Calculated properties

When rhombohedral Cu4OsNb3O12 in No. 148 is calculated with r2SCAN+U, the bulk modulus B is 225 GPa. When orthorhombic ZnRh2O5 in No. 63 is calculated with DFT (r2SCAN), the ρ is 6.19 g/cc, the formation energy ΔEcp relative to the most competing phases is 205 meV/atom and the cohesive energy (E_coh) is 4.24 eV/atom. When GeMoSe5 in Pc is calculated with r2SCAN+rVV10, the ρ is 5.11 g/cc, the formation energy ΔEcp relative to the most competing phases is 60 meV/atom and the cohesive energy (E_coh) is 3.76 eV/atom. When cubic Sr4Be4Si19 in No. 217 is calculated with DFT (r2SCAN), the G-modulus is 60 GPa and the Young's modulus is 144 GPa. We ran DFT (r2SCAN) on Li2MoTe3 in P-1 and found that its heat of formation is -0.7 eV/atom. We ran DFT (r2SCAN) on monoclinic SrV2H7 in No. 15 and found that its cell volume per atom is 10 A^3/atom. We ran DFT (r2SCAN) on BaPoO3 in Imma and found that its net magnetic moment μ is 0.0 μ_B/atom. We ran DFT (r2SCAN) on FeIr in Pm-3m and found that its G-modulus is 98.2 GPa and its Young's modulus is 261 GPa.